First-principles data

Within hybrid DFT (HSE06), Na5InF8 (C2/m) (on the lattice of Ag5InF8) is found to have a theoretical band gap of 6.65 eV.

In3Y4BN8 (P3m1) (at 5 GPa) was studied in HLE17, where its theoretical band gap equals 0.57 eV.

Ni3Te4 (R-3m) (at 15 GPa) was studied in hybrid DFT (HSE06), where its theoretical band gap equals 0.00 eV.

Co2Ag3Cu3 (Amm2) (+1.5% shear strain between [010] and [001]) was studied in hybrid DFT (HSE06), where its theoretical band gap equals 0.00 eV.

Within DFT (LDA), Sc2Ti2ReAl3 (I-4m2) is found to have a theoretical band gap of 0.00 eV.

Within DFT (LDA), Mg2Y6N (Fm-3m) is found to have a theoretical band gap of 0.00 eV.

Within hybrid DFT (HSE06), IrPdNi4Ge4Si2 (I4mm) is found to have a theoretical band gap of 0.00 eV.

Within PBEsol+DMFT, MnRh2WO8 (Cmmm) (-2.4% biaxial strain in the (100) plane) is found to have a theoretical band gap of 0.27 eV.

HgClI (P21/m) was studied in hybrid DFT (HSE06), where its theoretical band gap equals 2.69 eV.

kesterite Cu2ZnGeS4 (-1% uniaxial strain along [110]) was studied in hybrid DFT (HSE06), where its theoretical band gap equals 1.98 eV. In experiments on unstrained Cu2ZnGeS4 (kesterite, I-4), the band gap is 1.85 eV (direct).

Within hybrid DFT (HSE06), Re4Fe2PtCo3 (P4mm) is found to have a theoretical band gap of 0.00 eV.

Within DFT (PBEsol), InGaZnO4 (R3m) (-3% biaxial strain in the (11-20) plane) is found to have a theoretical band gap of 1.21 eV. Measurements on unstrained InGaZnO4 (phase not stated) find a band gap of 3.4 eV.